Calculated properties

Calculations on Mn2NiHgO6 (R-3, no. 148) with r²SCAN+U yield a shear modulus μ of 43 GPa and a Young's modulus (Y) of 119 GPa.
With PBEsol, we obtain for PbTa2O6 (Pnma) a shear modulus μ of 71 GPa and a Young's modulus (Y) of 181 GPa.
Calculations on CoBe2CuO4 (R3m, no. 160) with r²SCAN+U yield a shear modulus μ of 102 GPa and a Young's modulus (Y) of 264 GPa.
With r2SCAN, we obtain for BeLi6O4 (C2/c, no. 15) a shear modulus μ of 65 GPa and a Young's modulus (Y) of 159 GPa.
Calculations on Al5CuTiHf (Pmm2, no. 25) with r2SCAN yield a shear modulus μ of 89 GPa and a Young's modulus (Y) of 215 GPa.
With PBEsol, we obtain for Re2VTi (Fm-3m, no. 225) a shear modulus μ of 124 GPa and a Young's modulus (Y) of 324 GPa.
With r2SCAN, we obtain for Al3Hf (P4/mmm, no. 123) a shear modulus μ of 92 GPa and a Young's modulus (Y) of 217 GPa.
With r2SCAN, we obtain for Cu3Ni2 (C2/m, no. 12) a shear modulus μ of 72 GPa and a Young's modulus (Y) of 190 GPa.
With r²SCAN+rVV10, we obtain for PtCuCl4 (Pbam, no. 55) a shear modulus μ of 8 GPa and a Young's modulus (Y) of 21 GPa.
With r²SCAN+U, we obtain for Cr2NiO7 (P21/c, no. 14) a shear modulus μ of 22 GPa and a Young's modulus (Y) of 43 GPa.
Calculations on Nb3ZnN (Cmcm) with r2SCAN yield a shear modulus μ of 99 GPa and a Young's modulus (Y) of 257 GPa.
With r2SCAN, we obtain for Sc17CO6N10 (C2/m) a shear modulus μ of 156 GPa and a Young's modulus (Y) of 373 GPa.